Relaxed structures from a DFT study of these cases:
- the reaction Al* + CO(g) → Al(CO)* at a top Al atom (originally bonded to 5 F) on amorphous AlF3
- the reaction Al(CO)* + 3 F* → Al vacancy + AlF3(CO)(g) at a top Al atom (originally bonded to 5 F) on amorphous AlF3
- the reaction Al* + 3 F* → Al vacancy + AlF3(g) at a top Al atom (originally bonded to 5 F) on amorphous AlF3
- the reaction Al* + 3 F* + CO(g) → Al vacancy + AlF3(CO)(g) at a top Al atom (originally bonded to 5 F) on amorphous AlF3
- a top Al atom (originally bonded to 5 F) carrying 1 CO on amorphous AlF3

They can include metastable forms and reference structures, such as a clean host or a free molecule. Learned potentials proposed many of the starting structures, and made any amorphous part.

A slab (Al26CF78O), relaxed in r2SCAN+rVV10 with the first 46 atoms held:
106
Lattice="11.8 0 0 0 11.8 0 0 0 30" pbc="T T F"
F 4.232 4.825 6
F 7.532 1.779 6.13
F 10.342 5.325 6.443
F 2.016 9.974 6.829
F 7.903 9.888 6.899
Al 4.697 4.267 7.444
F 6.122 3.341 7.53
Al 11.364 5.458 7.707
F 3.71 11.646 7.723
Al 7.35 1.844 7.753
F 1.009 4.67 7.779
F 11.747 7.155 7.963
F 8.115 0.281 8.149
F 3.412 3.431 8.271
Al 2.283 10.611 8.316
F 5.844 1.202 8.478
F 8.47 3.032 8.482
Al 7.776 10.323 8.475
F 5.192 5.487 8.572
F 8.336 5.902 8.649
F 10.634 9.55 8.709
F 6.002 10.549 8.81
F 1.229 0.101 8.916
F 10.462 4.67 9.047
F 7.917 8.578 9.028
F 1.334 9.37 9.172
Al 4.735 11.797 9.189
F 10.519 0.716 9.45
Al 11.653 8.364 9.37
F 3.644 1.397 9.634
Al 8.75 4.389 9.651
F 3.485 10.546 9.693
F 10.215 7.314 9.765
F 1.349 2.265 10.023
F 6.98 4.283 10.031
F 1.316 7.132 9.981
Al 8.42 7.184 9.966
Al 3.026 3.008 10.056
Al 0.193 0.911 10.197
F 8.186 10.702 10.195
F 4.612 3.821 10.345
F 2.213 4.594 10.252
F 6.625 6.798 10.317
F 7.722 1.379 10.414
Al 5.566 5.362 10.387
F 4.015 6.357 10.532
F 5.316 0.171 10.883
F 8.84 5.688 10.891
F 9.315 3.347 10.981
Al 2.309 6.22 11.122
F 11.463 8.993 11.109
F 0.521 11.391 11.338
Al 8.424 0.21 11.392
F 8.632 8.199 11.446
F 11.192 1.854 11.521
F 3.24 2.462 11.796
F 0.768 5.862 11.924
F 9.886 11.094 11.897
F 5.308 9.742 12.057
F 5.824 5.031 12.16
F 2.49 7.558 12.312
F 3.105 5.123 12.429
Al 11.396 10.168 12.443
F 7.105 11.57 12.496
F 8.92 1.46 12.609
Al 10.036 2.839 12.559
F 11.186 4.16 12.569
Al 5.282 11.456 12.603
F 3.429 11.671 12.554
F 5.283 7.319 12.655
F 10.251 6.633 12.764
F 7.623 6.525 12.892
F 1.344 1.768 13.051
F 1.104 9.47 13.09
Al 8.885 7.808 13.179
Al 3.15 1.52 13.322
F 4.974 1.276 13.435
Al 11.636 5.672 13.413
F 10.163 9.112 13.357
F 7.423 8.904 13.525
F 8.984 3.962 13.578
Al 5.538 8.823 13.622
Al 6.1 6.03 13.66
F 11.603 11.414 13.802
F 10.888 2.119 14.009
F 0.534 7.164 14.04
Al 2.07 8.19 14.031
F 3.779 8.853 13.975
Al 3.008 4.905 14.121
F 1.26 4.698 14.2
F 5.524 10.569 14.195
F 3.237 3.135 14.254
F 4.738 5.12 14.42
Al 0.509 1.074 14.478
F 2.371 0.709 14.73
F 2.831 6.557 14.673
F 7.147 5.078 14.767
F 8.946 6.984 14.779
F 5.918 7.471 14.824
F 10.697 5.207 14.862
Al 8.918 5.118 15.129
F 1.764 8.87 15.517
F 0.257 1.294 16.087
C 9.023 3.012 16.11
O 9.026 2.162 16.84
F 8.83 5.352 16.778

A slab (Al26CF78O), relaxed in r2SCAN+rVV10 with the first 46 atoms held:
106
Lattice="11.8 0 0 0 11.8 0 0 0 30" pbc="T T F"
F 4.232 4.825 6
F 7.532 1.779 6.13
F 10.342 5.325 6.443
F 2.016 9.974 6.829
F 7.903 9.888 6.899
Al 4.697 4.267 7.444
F 6.122 3.341 7.53
Al 11.364 5.458 7.707
F 3.71 11.646 7.723
Al 7.35 1.844 7.753
F 1.009 4.67 7.779
F 11.747 7.155 7.963
F 8.115 0.281 8.149
F 3.412 3.431 8.271
Al 2.283 10.611 8.316
F 5.844 1.202 8.478
F 8.47 3.032 8.482
Al 7.776 10.323 8.475
F 5.192 5.487 8.572
F 8.336 5.902 8.649
F 10.634 9.55 8.709
F 6.002 10.549 8.81
F 1.229 0.101 8.916
F 10.462 4.67 9.047
F 7.917 8.578 9.028
F 1.334 9.37 9.172
Al 4.735 11.797 9.189
F 10.519 0.716 9.45
Al 11.653 8.364 9.37
F 3.644 1.397 9.634
Al 8.75 4.389 9.651
F 3.485 10.546 9.693
F 10.215 7.314 9.765
F 1.349 2.265 10.023
F 6.98 4.283 10.031
F 1.316 7.132 9.981
Al 8.42 7.184 9.966
Al 3.026 3.008 10.056
Al 0.193 0.911 10.197
F 8.186 10.702 10.195
F 4.612 3.821 10.345
F 2.213 4.594 10.252
F 6.625 6.798 10.317
F 7.722 1.379 10.414
Al 5.566 5.362 10.387
F 4.015 6.357 10.532
F 5.318 0.192 10.875
F 8.834 5.683 10.902
F 9.312 3.325 10.972
Al 2.29 6.215 11.128
F 11.497 9.005 11.096
F 0.573 11.409 11.334
Al 8.417 0.196 11.381
F 11.223 1.867 11.516
F 8.611 8.193 11.455
F 3.237 2.487 11.798
F 9.937 11.133 11.806
F 0.73 5.856 11.932
F 5.223 9.77 12.041
F 5.866 5.057 12.168
F 2.464 7.541 12.331
F 3.075 5.124 12.437
Al 11.425 10.205 12.413
Al 10.042 2.775 12.533
F 7.087 11.567 12.482
F 3.411 11.711 12.53
F 8.945 1.398 12.597
F 11.061 4.203 12.593
F 5.304 7.335 12.645
Al 5.26 11.481 12.592
F 10.209 6.71 12.811
F 7.692 6.545 13.047
F 1.348 1.818 13.068
F 1.113 9.479 13.095
Al 8.876 7.941 13.231
Al 3.146 1.544 13.322
F 10.179 9.232 13.287
F 4.964 1.304 13.428
Al 11.557 5.712 13.414
F 7.33 8.993 13.424
F 8.863 3.727 13.569
Al 5.508 8.854 13.598
Al 6.109 6.065 13.67
F 11.63 11.45 13.779
F 10.898 2.129 14.001
Al 2.041 8.196 14.045
F 3.757 8.835 13.985
Al 2.965 4.921 14.129
F 0.496 7.169 14.07
F 1.191 4.724 14.209
F 5.466 10.599 14.182
F 3.215 3.165 14.273
F 4.719 5.161 14.4
Al 0.515 1.1 14.488
F 2.384 0.715 14.719
F 2.789 6.557 14.707
F 7.141 5.055 14.812
F 10.476 5.222 14.82
F 5.915 7.499 14.825
F 8.992 7.597 14.897
Al 8.833 4.591 15.127
F 1.744 8.867 15.537
F 0.31 1.335 16.098
F 8.859 3.377 16.232
C 8.77 6.058 16.724
O 8.737 6.714 17.628

A slab (Al26CF78O), relaxed in r2SCAN+rVV10 with the first 46 atoms held:
106
Lattice="11.8 0 0 0 11.8 0 0 0 30" pbc="T T F"
F 4.232 4.825 6
F 7.532 1.779 6.13
F 10.342 5.325 6.443
F 2.016 9.974 6.829
F 7.903 9.888 6.899
Al 4.697 4.267 7.444
F 6.122 3.341 7.53
Al 11.364 5.458 7.707
F 3.71 11.646 7.723
Al 7.35 1.844 7.753
F 1.009 4.67 7.779
F 11.747 7.155 7.963
F 8.115 0.281 8.149
F 3.412 3.431 8.271
Al 2.283 10.611 8.316
F 5.844 1.202 8.478
F 8.47 3.032 8.482
Al 7.776 10.323 8.475
F 5.192 5.487 8.572
F 8.336 5.902 8.649
F 10.634 9.55 8.709
F 6.002 10.549 8.81
F 1.229 0.101 8.916
F 10.462 4.67 9.047
F 7.917 8.578 9.028
F 1.334 9.37 9.172
Al 4.735 11.797 9.189
F 10.519 0.716 9.45
Al 11.653 8.364 9.37
F 3.644 1.397 9.634
Al 8.75 4.389 9.651
F 3.485 10.546 9.693
F 10.215 7.314 9.765
F 1.349 2.265 10.023
F 6.98 4.283 10.031
F 1.316 7.132 9.981
Al 8.42 7.184 9.966
Al 3.026 3.008 10.056
Al 0.193 0.911 10.197
F 8.186 10.702 10.195
F 4.612 3.821 10.345
F 2.213 4.594 10.252
F 6.625 6.798 10.317
F 7.722 1.379 10.414
Al 5.566 5.362 10.387
F 4.015 6.357 10.532
F 5.321 0.176 10.88
F 8.838 5.689 10.892
F 9.323 3.347 10.979
Al 2.308 6.219 11.12
F 11.466 8.992 11.113
F 0.522 11.389 11.337
Al 8.424 0.21 11.392
F 8.629 8.201 11.446
F 11.198 1.855 11.521
F 3.237 2.466 11.796
F 0.766 5.859 11.923
F 9.886 11.087 11.893
F 5.307 9.75 12.054
F 5.82 5.039 12.164
F 2.487 7.558 12.311
F 3.103 5.125 12.429
Al 11.395 10.172 12.444
F 7.105 11.568 12.494
F 3.432 11.675 12.543
F 8.925 1.452 12.603
Al 10.037 2.829 12.566
F 11.177 4.163 12.586
Al 5.283 11.469 12.6
F 5.278 7.331 12.657
F 10.249 6.638 12.757
F 7.617 6.526 12.89
F 1.343 1.773 13.056
F 1.103 9.473 13.097
Al 8.884 7.807 13.176
Al 3.147 1.52 13.322
F 4.972 1.284 13.429
Al 11.633 5.678 13.412
F 10.16 9.109 13.361
F 8.959 3.966 13.54
F 7.421 8.903 13.528
Al 5.531 8.839 13.618
Al 6.091 6.048 13.66
F 11.6 11.416 13.799
F 10.89 2.121 14.011
F 0.532 7.17 14.037
Al 2.068 8.194 14.029
F 3.771 8.865 13.972
Al 3.004 4.905 14.119
F 1.255 4.708 14.206
F 5.52 10.578 14.194
F 3.235 3.141 14.255
F 4.737 5.128 14.42
Al 0.497 1.081 14.483
F 2.382 0.704 14.722
F 2.831 6.56 14.671
F 7.137 5.16 14.824
F 8.943 6.972 14.775
F 5.902 7.494 14.83
F 10.687 5.253 14.871
Al 8.913 5.012 15.08
F 1.761 8.852 15.527
F 0.296 1.269 16.099
F 8.923 3.702 16.118
C 8.839 5.905 17.18
O 8.809 6.08 18.286

A slab (Al26CF78O), relaxed in r2SCAN+rVV10 with the first 46 atoms held:
106
Lattice="11.8 0 0 0 11.8 0 0 0 30" pbc="T T F"
F 4.232 4.825 6
F 7.532 1.779 6.13
F 10.342 5.325 6.443
F 2.016 9.974 6.829
F 7.903 9.888 6.899
Al 4.697 4.267 7.444
F 6.122 3.341 7.53
Al 11.364 5.458 7.707
F 3.71 11.646 7.723
Al 7.35 1.844 7.753
F 1.009 4.67 7.779
F 11.747 7.155 7.963
F 8.115 0.281 8.149
F 3.412 3.431 8.271
Al 2.283 10.611 8.316
F 5.844 1.202 8.478
F 8.47 3.032 8.482
Al 7.776 10.323 8.475
F 5.192 5.487 8.572
F 8.336 5.902 8.649
F 10.634 9.55 8.709
F 6.002 10.549 8.81
F 1.229 0.101 8.916
F 10.462 4.67 9.047
F 7.917 8.578 9.028
F 1.334 9.37 9.172
Al 4.735 11.797 9.189
F 10.519 0.716 9.45
Al 11.653 8.364 9.37
F 3.644 1.397 9.634
Al 8.75 4.389 9.651
F 3.485 10.546 9.693
F 10.215 7.314 9.765
F 1.349 2.265 10.023
F 6.98 4.283 10.031
F 1.316 7.132 9.981
Al 8.42 7.184 9.966
Al 3.026 3.008 10.056
Al 0.193 0.911 10.197
F 8.186 10.702 10.195
F 4.612 3.821 10.345
F 2.213 4.594 10.252
F 6.625 6.798 10.317
F 7.722 1.379 10.414
Al 5.566 5.362 10.387
F 4.015 6.357 10.532
F 5.331 0.192 10.873
F 8.832 5.692 10.906
F 9.272 3.339 10.99
F 11.427 9.009 11.114
Al 2.307 6.199 11.184
F 0.531 11.404 11.325
Al 8.421 0.211 11.385
F 11.19 1.882 11.499
F 8.572 8.186 11.47
F 3.232 2.435 11.752
F 0.674 5.906 11.859
F 9.893 11.108 11.865
F 5.326 9.79 12.041
F 5.863 5.076 12.164
F 2.446 7.628 12.255
Al 11.416 10.218 12.422
Al 10.046 2.811 12.536
F 11.014 4.258 12.541
F 7.117 11.575 12.496
F 8.932 1.448 12.614
F 2.981 5.186 12.578
F 5.387 7.39 12.599
Al 5.281 11.504 12.596
F 3.439 11.683 12.563
F 10.152 6.683 12.83
F 1.323 1.718 13.003
F 1.11 9.533 13.047
F 7.743 6.407 13.084
Al 8.889 7.953 13.197
Al 3.141 1.552 13.308
F 4.994 1.3 13.409
Al 11.651 5.718 13.381
F 10.158 9.187 13.373
F 7.42 8.928 13.533
F 8.848 3.898 13.612
Al 5.499 8.887 13.604
Al 5.972 6.074 13.669
F 11.566 11.454 13.774
F 3.762 8.926 13.908
F 10.909 2.191 13.992
F 0.46 7.247 13.987
Al 2.051 8.233 13.995
F 3.22 3.107 14.125
F 1.106 4.732 14.15
F 5.537 10.604 14.193
F 4.698 5.176 14.388
Al 0.52 1.088 14.478
Al 2.898 4.902 14.465
Al 8.785 5.38 14.585
F 2.78 6.703 14.588
F 2.344 0.731 14.729
F 10.548 5.313 14.782
F 5.865 7.538 14.808
F 7.056 5.188 14.89
F 8.917 7.167 14.897
F 1.713 8.984 15.445
F 0.162 1.217 16.075
F 2.807 4.619 16.105
C 8.918 4.578 16.632
O 9.013 4.159 17.66
